Computed values

Within r2SCAN meta-GGA, Ga4B3As7 (R3m, #160) is found to have an atomic volume of 19 Å³ per atom.
intermetallic TaCu5 (P4/mmm, #123) was studied in r2SCAN meta-GGA (remark: doubtful: two programs disagree under PBEsol), where its index of refraction n for 193 nm light equals 1.539.
Within rev-vdW-DF2, ZrPt2SSe5 (Cm, #8) is found to have a computed band gap of 0.3 eV.
Hf2Ti2BiSb (I4mm) was studied in DFT (PBEsol), where its near-Fermi-level density of states (DOS, window half-width ≈ 0.2 eV) equals 0.610 states/eV per atom.
Zr4AsSe5 (C2/m) (+2.4% biaxial strain in the (001) plane, other dimensions held) was studied in HSE06 hybrid DFT, where its near-Fermi-level density of states (DOS, window half-width ≈ 0.2 eV) equals 0.324 states/eV per atom, its energy difference ΔE with respect to the unstrained lattice equals 14.39 meV/atom and its average of the two in-plane principal stresses (tension taken as positive) equals 3.853 GPa.
CaCdOS (P63mc, #186) (+1% [0001] uniaxial strain) was studied in r2SCAN meta-GGA, where its computed lowest direct band-gap energy E_dir equals 2.170 eV.
Within r2SCAN meta-GGA, LaB4C4 (P-6m2, #187) (+1.2% (0001) biaxial strain) is found to have a near-Fermi-level density of states (DOS, window half-width ≈ 0.2 eV) of 0.419 states/eV per atom, an energy difference ΔE with respect to the unstrained lattice of 6.152 meV/atom and an average of the two in-plane principal stresses (tension taken as positive) of 6.205 GPa.
rock-salt HgS (Fm-3m, #225) was studied in r²SCAN+D3(BJ) (remark: doubtful), where its enthalpy of formation equals -0.1 eV per atom. As measured, HgS (P3121) has a formation enthalpy of -58.2 kJ/mol (298 K, red form).
A sheet of CoI2 (on the lattice of CdI2) was studied in HSE06 hybrid DFT, where its maximum site-projected spin moment equals 2.632 μ_B.
intermetallic Nb5Ir7 (Pmm2, #25) was studied in DFT (PBEsol), where its near-Fermi-level density of states (DOS, window half-width ≈ 0.4 eV) equals 0.808 states/eV per atom.
Within LDA (VWN), uranium cobalt silicide (U2Co3Si) (P63/mmc, #194) is found to have a magnetization M of 0.0 μB/atom.
36H-SiC (P3m1) was studied in r2SCAN meta-GGA, where its minimum optical phonon frequency ω_min at the Γ point (imaginary modes negative) equals 27.01 cm⁻¹.
Ge3SnSe2Te2 (P4mm, #99) (+1.6% [110] uniaxial strain) was studied in PET-OMat-S (machine-learned potential), where its energy difference ΔE with respect to the unstrained lattice equals 2.221 meV/atom and its stress along the uniaxial loading direction (positive for tension) equals 1.650 GPa.
Ge7S2SeTe4 (R3m, #160) was studied in SevenNet-l3i5 (machine-learned potential), where its enthalpy of formation equals -0.1 eV per atom.
ruthenium gallium boride (Ru3Ga2B2) (Cmmm, #65) was studied in optB88-vdW, where its atomic volume equals 12 Å³ per atom.
Within HSE06 hybrid DFT, intermetallic Zr2Ni4ZnAl (P-3m1, #164) is found to have an enthalpy of formation of -0.5 eV per atom.